crystal & case & functional & remark & result \\
\hline
Ga-Zn-O in the amorphous phase (Ga:Zn at. ratio 1:5) & O atom (neighbours Ga at 1.83 Å (which has 4 O), Zn at 1.96 Å (4 O), Zn at 1.99 Å (4 O), Zn at 2.44 Å (5 O)), defect-free, melt-quenched sample 7 & LAK ΔSCF on r²SCAN geometries & not checked against measurements; a learned potential made the glass & core-level O 1s binding-energy shift (relative to its element's mean in the defect-free film) -0.06 eV \\
bare hexagonal La2O3(0001) & surface O atom (bonded to 4 La; 1.1 Å below the adsorbate-free surface's top heavy atom) beside reacted EtSH (split into C2H5S (on La) and H (on O)), coverage 0.83 per nm² & HSE06 ΔSCF on r²SCAN+rVV10 geometries & its lab check passed, but had no case like this; the substrate's O line converged slowly; other products may be lower; a little less sure, as it converged slowly & core-level O 1s binding-energy shift (relative to the substrate's own line) -0.28 eV \\
In-Ga-O in the amorphous phase (In:Ga at. ratio 1:1) & O atom (neighbours Ga at 1.96 Å (which has 4 O), Ga at 2.00 Å (4 O), In at 2.15 Å (5 O), In at 2.23 Å (6 O); 2.98 Å from the defect) at an O vacancy (charge +2; the missing O was bonded to 1 In and 2 Ga; nearest metals In at 2.2 Å, Ga at 2.4 Å, Ga at 2.8 Å, In at 2.9 Å and In at 3.4 Å) & LAK ΔSCF on r²SCAN geometries & not checked against measurements; a learned potential made the glass; includes a lasting rearrangement of the glass; without the cell's charged background, about 0.2 eV higher per unit of positive charge & core-level O 1s binding-energy shift (relative to its element's mean in the defect-free film) 1.03 eV \\
In-Zn-O in the amorphous phase (In:Zn at. ratio 1:3) & O atom (neighbours Zn at 1.86 Å (which has 4 O), Zn at 1.91 Å (5 O), In at 2.04 Å (5 O); H at 2.17 Å; 2.16 Å from the defect) at an O vacancy with one H 2.5 Å away (charge -1; as H on metal; the missing O was bonded to 1 In and 3 Zn; the metals nearest to the vacant site are Zn at 1.5 Å, Zn at 1.7 Å, In at 2.1 Å, Zn at 2.1 Å and Zn at 3.1 Å) & HSE06 ΔSCF on r²SCAN geometries & not checked against measurements; a learned potential made the glass; it may ionize in a larger cell; metals trap two of the electrons, and in HSE06 such forms are almost never as stable as charge +1; without the cell's charged background, about 0.2 eV higher per unit of positive charge & core-level O 1s binding-energy shift (relative to its element's mean in the defect-free film) -0.74 eV \\
amorphous HfO$_{2}$ film on amorphous In$_{2}$O$_{3}$ & O atom (bonded to 3 In at 2.06 to 2.28 Å; 3.4 Å from the defect's centre; 5.4 Å into the amorphous In2O3 from the interface) at Al on In's site with added H (charge +1; 3.5 Å into the amorphous In2O3 from the interface) in a stack & HSE06 ΔSCF & atoms' shifts narrowly missed their lab check; one small model of the interface; includes a wider rearrangement of the stack & core-level O 1s binding-energy shift (relative to the mean line inside the amorphous In2O3 without the defect) -0.15 eV \\
Al2O3 on cation-terminated In0.5Ga0.5As(001) & O atom (bonded to 3 Al at 1.72 to 1.88 Å; 3.5 Å from the defect's centre; 2.8 Å into the amorphous Al2O3 from the interface) at a Ga dangling bond (backed by two As and one O) with added F (charge 0; at the interface) in a stack & PBEsol ΔSCF on HSE06 geometries & atoms' shifts narrowly missed their lab check; one small model of the interface; the alloy is an ordered stand-in & core-level O 1s binding-energy shift (relative to the mean line inside the amorphous Al2O3 without the defect) -1.08 eV; initial-state part of the O 1s shift (relative to the mean line inside the amorphous Al2O3 without the defect) -1.09 eV; final-state (screening) part of the O 1s shift (relative to the mean line inside the amorphous Al2O3 without the defect) 0.01 eV \\
hydroxylated α-Al2O3(0001), with 15.3 bridging OH per nm² & O atom (in C6H14O3V; bonded to C and V; accepting an H bond from O; one of 2 alike) of the adsorbed product of the step O-H* + VO(OiPr)3 → O-VO(OiPr)2* + iPrOH, coverage 0.73 per nm² & HSE06 ΔSCF on r²SCAN+rVV10 geometries & not checked against measurements; the product may have lower forms & core-level O 1s binding-energy shift (relative to O bonded to C and V in gaseous VO(OiPr)3) -0.84 eV \\
amorphous Al$_{2}$O$_{3}$ film on amorphous In$_{3}$GaZn$_{2}$O$_{8}$ & O atom (bonded to 1 Al at 1.77 Å and 2 In at 2.07 to 2.15 Å; 2.5 Å from the defect's centre; 2.0 Å into the amorphous In3GaZn2O8 from the interface) at an O vacancy with added S (charge +4; 1.3 Å into the amorphous In3GaZn2O8 from the interface) in a stack & r²SCAN ΔSCF on HSE06 geometries & atoms' shifts narrowly missed their lab check; one small model of the interface; includes a wider rearrangement of the stack; atoms move off their sites; the passivant doesn't stay bonded at the defect & core-level O 1s binding-energy shift (relative to the mean line inside the amorphous In3GaZn2O8 without the defect) 1.19 eV \\
amorphous In-Ga-Zn-O (In:Ga:Zn = 1:3:6) & O atom (neighbours Ga at 1.79 Å (which has 4 O), Zn at 1.91 Å (4 O), Zn at 1.94 Å (4 O)), defect-free, melt-quenched sample 6 & LAK ΔSCF on r²SCAN geometries & not checked against measurements; a learned potential made the glass & core-level O 1s binding-energy shift (relative to its element's mean in the defect-free film) 0.12 eV \\
m-HfO$_{2}$(001) on a-SiO$_{2}$ & O atom (bonded to 4 Hf at 2.06 to 2.26 Å; 2.6 Å from the defect's centre; 2.4 Å into the monoclinic HfO2 from the interface) at an O vacancy (charge -2; 3.5 Å into the monoclinic HfO2 from the interface) in a stack & PBEsol ΔSCF on HSE06 geometries & atoms' shifts narrowly missed their lab check; one small model of the interface & core-level O 1s binding-energy shift (relative to the same atom without the defect) -0.25 eV; initial-state part of the O 1s shift (relative to the same atom without the defect) -0.14 eV; final-state (screening) part of the O 1s shift (relative to the same atom without the defect) -0.11 eV \\
SiO$_{2}$(101) (α-cristobalite, single SiOH: 4.9 nm⁻²) & O atom (in C6H18N3O3Zr; bonded to O and C; accepting an H bond from O) of the adsorbed product of the step O-Zr(NMe2)3* + O3 → O-Zr(NMe2)2(NMeCH2-OOOH)* (earlier: Zr(NMe2)4 binds at O-H and loses NMe2 as HNMe2), coverage 0.61 × 10¹⁴ cm⁻² & r²SCAN ΔSCF on r²SCAN+rVV10 geometries & not checked against measurements; the product may have lower forms; less sure, as electrons probably drifted into a level that the hole pulls down & core-level O 1s binding-energy shift (relative to O bonded to O in gaseous O3) -2.95 eV; final-state (screening) part of the O 1s shift (relative to O bonded to O in gaseous O3) -2.19 eV \\
bare In0.5Ga0.5As(110) & O atom (bonded to Ru, and to Ga and In of the surface) of intact adsorbed RuO4, coverage 0.69 per nm² & PBEsol ΔSCF on r²SCAN+rVV10 geometries & not checked against measurements; the alloy is an ordered stand-in; a bond of the surface opens; less sure, as electrons probably drifted into a level that the hole pulls down & core-level O 1s binding-energy shift (relative to O bonded to Ru in gaseous RuO4) -4.08 eV \\